* SiF4/m-ZrO2(-111) adsorption system, fluorinated surface with 18.0 fluorine atoms/nm², molecular adsorption, coverage 0.75 nm⁻²: r2SCAN+rVV10 (remark: not checked against measurements; the surface is metastable, as it has a lower form) adsorption energy (negative if bound) -0.47 eV
* HfCl4 adsorbed on fluorinated α-Al2O3(0001), with 15.3 bridging F per nm², coverage 0.73 per nm², intact: r2SCAN+rVV10 (remark: not checked against measurements) adsorption energy (negative if bound) -0.36 eV
* Rh(acac)(CO)2 adsorbed on Rh(111) precovered with 6.4 CH3 per nm², 1.57 nm² cell, acac: acetylacetonate: optB88-vdW//rev-vdW-DF2 (remark: the same calculation in rev-vdW-DF2 missed its lab check on clean surfaces) adsorption energy (negative if bound) -2.80 eV, change in adsorption energy from the clean surface (positive if weaker) 0.47 eV
* MoO2Cl adsorbed on the Mo(111) surface: optB88-vdW//rev-vdW-DF2 (remark: the same calculation in rev-vdW-DF2 missed its lab check) adsorption energy (negative if bound) -6.85 eV, formation energy (against Mo(s), HCl(g), H2O(g) and H2(g)) -5.39 eV
* atomic F adsorbed on amorphous SiO2 with 2.1 OSiMe3 and 2.1 OH per nm², coverage 0.69 per nm²: r2SCAN+rVV10 (remark: not checked against measurements; one small patch, and a learned potential made the glass; the surface is metastable, as it has a lower form; at best metastable, as a reacted form is lower in r2SCAN+rVV10; a bond of the surface opens) adsorption energy (negative if bound) -1.78 eV, adsorption energy (against half a free F2 molecule) -0.92 eV
* HCHO adsorbed on a β-Si3N4(0001) surface terminated with 6.0 NH2 nm⁻² and 6.0 NH nm⁻², molecular adsorption, coverage 0.67 nm⁻²: HSE06-D3//r2SCAN+rVV10 (remark: not checked against measurements; at best metastable, as a reacted form is lower in r2SCAN+rVV10) adsorption energy (negative if bound) -0.36 eV
* MeNH2 adsorbed on bare Ru(0001), molecular adsorption, coverage 0.99 nm⁻²: vdW-DF2 (remark: the same calculation in r2SCAN+rVV10 missed its lab check) adsorption energy (negative if bound) -1.05 eV
* BuSH adsorbed on bare β-Mo2N(001), coverage 0.69 per nm², intact: vdW-DF2 (remark: the same calculation in r2SCAN+rVV10 missed its lab check; the surface is metastable, as it has a lower form; at best metastable, as a reacted form is lower in r2SCAN+rVV10) adsorption energy (negative if bound) -1.16 eV
* phenol adsorbed on bare C54-TiSi2(001), coverage 0.64 per nm², intact: r2SCAN+rVV10 (remark: not checked against measurements; the thin slab distorts; the surface is metastable, as it has a lower form) adsorption energy (negative if bound) -1.37 eV
* EtCOOH adsorbed on Co(0001), with a full layer of H in fcc hollows, molecular adsorption, coverage 1.19 nm⁻²: vdW-DF2 (remark: not checked against measurements) adsorption energy (negative if bound) -0.37 eV
* SiO* on the Si-terminated RhSi(011) surface (MnP structure type, axes b < a < c): rev-vdW-DF2 (remark: this method missed its lab check) adsorption energy (negative if bound) -2.99 eV, formation energy (against H2O(g), SiH4(g) and H2(g)) -1.68 eV
* Al(C2H5)2F on the γ-TiAl(110) surface terminated by Al: rev-vdW-DF2 (remark: this method missed its lab check) adsorption energy (negative if bound) -1.59 eV, formation energy (against Al(s), CH4(g), HF(g) and H2(g)) -0.08 eV